Calculated properties

We ran r2SCAN on HSE06 geometries on phosphorus incorporated on the aluminum sublattice in sapphire (Al2O3) (charge +1, spin 1/2, about C3 symmetry, nucleus: Al with 6 O at 1.82 to 2.11 Å, 3.42 Å from the atom with the most spin, mean of 3 alike) (remark: this charge is never the stable one) and found that its quadrupole coupling eQVzz/h of ²⁷Al is 4.61 MHz and its net spin on the atom (in its Voronoi cell) is 0.003 electrons.
When an F atom (in CF; bonded to C) of reacted CF2 (split into CF (on Ru) and F (on Ru)) on O(2×2)/Ru(0001) surface with hcp-site O at 1/4 ML coverage (areal coverage of 0.99 per square nanometer) is calculated with RPBE ΔSCF on r2SCAN+rVV10 geometries (remark: its lab check passed, but had no case like this; other products may be lower), the core-level F 1s binding energy (from the Fermi level, calibrated to one measured line) is 685.81 eV.
We ran B2GP-PLYP-D3(BJ)//ωB97X-D3(BJ) on electron-impact ion-pair formation from gas-phase PFCl giving PCl⁺ and F⁻ (remark: not checked against measurements) and found that its thermochemical threshold energy at 0 K is 10.57 eV.
When calcium incorporated on the tungsten sublattice in 2H-WSe2 (P6_3/mmc) is calculated with G0W0 from r2SCAN + r2SCAN+rVV10 relaxation energies (remark: not converged with the cell's size; not checked against measurements), the transition level above valence band (0/-1) is 0.29 eV.
We ran HSE06 on an O vacancy near the interface of amorphous Al2O3 on amorphous InGaZnO4 (0.7 Å into the amorphous InGaZnO4 from interface 2, at a site bonded to 1 Al + 1 Ga + 1 In) (remark: one site in one model; not converged with the cell's size; a lower structure may be missing; this method missed its lab check) and found that its effective correlation energy U (charge +1) is -2.34 eV.
When Mo/1H-TaS2 monolayer with one upper-face S monovacancy (one Mo atom, no substrate) (landing site when arriving from above) is calculated with rev-vdW-DF2 (remark: the same calculation in r2SCAN+rVV10 missed its lab check), the height above the sheet's mid-plane is 1.88 Å.
We ran HSE06 on a complex of an interstitial fluorine atom and phosphorus incorporated on the silicon sublattice in alpha-quartz SiO2 (charge +1, spin 1/2, about C1 symmetry, nucleus: O with 2 Si at 1.68 to 1.88 Å, with the most spin) (remark: HSE06, which gave the structure, may spread the hole too far) and found that its net p spin on the atom (in its PAW sphere) is 0.607 electrons.
We ran r2SCAN on a single Cu atom inserted into an amorphous SiCN:H network with 21 at.% H (q = -1, EF = Eg/2 above the VBM, average of the lowest-energy sites of all cells) (remark: not checked against measurements; the glass is a bond-switching model; the guest binds to a flaw of the glass in some cells; the glass settled further in some cells) and found that its solution energy (against bulk Cu) is 0.84 eV and its solution energy (against a free Cu atom) is -3.06 eV.
We ran ωB97M-V//ωB97X-D3(BJ) on anion fragmentation (TeH(SH)⁻ → TeH + SH⁻, gas phase) (remark: not checked against measurements) and found that its dissociation energy at 0 K is 0.87 eV.
When an O atom (in a molecule with no bond to the surface; bonded to H and C; donating an H bond to O) of intact adsorbed HCOOH on Si(100)-(2×1), with one OH and one H on each dimer, and every OH on the same side of the row (coverage 0.85 per nm²) is calculated with r2SCAN on r2SCAN+rVV10 geometries (remark: at best metastable, as a reacted form is lower), the Bader charge of O (ground state) is -1.24 e.
We ran optB88-vdW//r2SCAN+rVV10 on the reaction [C4H9O3P]H* + MoO2Cl2 → [C4H9O3P]MoO2Cl* + HCl at a full inhibitor layer of butylphosphonic acid (bound by BuPO3H2 + OH* → PC4H10O3* + H2O; 4.7 per nm²) on a-Ta2O5 with an OH site density of 4.7 sites/nm² (supercell area of 1.27 nm²) (remark: not checked against measurements; one patch of a glass that a learned potential made; the slab has a lower form) and found that its transition-state energy (relative to the separated reactants) is 0.51 eV, its activation barrier (from the adsorbed state) is 1.14 eV, its reaction energy (from the separated reactants to the adsorbed products) is 0.46 eV and its reaction energy (from the separated reactants to the separated products) is 0.18 eV.
We ran HSE06 on vanadium incorporated on the silicon sublattice in orthorhombic Si2ON2 (Cmc2_1) (remark: less sure for a partly filled d or f shell; the carriers may be the host's own; a charge may not be stable; the host's gap may be too narrow; this method missed its lab check) and found that its transition level above valence band (-1/-2) is 6.28 eV and its transition level below conduction band (-1/-2) is 0.31 eV.
When B trapped at a vacancy in Mo (Im-3m) (B next to 13 Mo, including the vacancy's formation, B taken from α-rhombohedral B) is calculated with r2SCAN (remark: not checked against measurements), the solution energy (without zero-point energy) is 2.12 eV.
We ran rev-vdW-DF2 on the dissociation of adsorbed MoO(NH2)(OH) into adsorbed MoO2(NH2) and H on Mo/N-terminated β-Mo2N(001) (remark: this method puts whole depositions too far uphill) and found that its reaction energy (each species adsorbed separately) is -0.62 eV.
We ran RPBE on rescaled r2SCAN geometries on an unsupported Ø 0.61 nm nanowire with [110] axial orientation, made of cubic PtAl (P2_13) (14-atom Al7Pt7 repeat unit) (remark: this method missed its lab check on elements' work functions; partly reconstructed from the ideal cut) and found that its work function is 4.45 eV.
When homolytic cleavage of the Zn–Cl bond in gaseous ZnCl is calculated with r2SCAN-D4//ωB97X-D3(BJ) (remark: not checked against measurements), the bond dissociation energy at 0 K is 2.35 eV.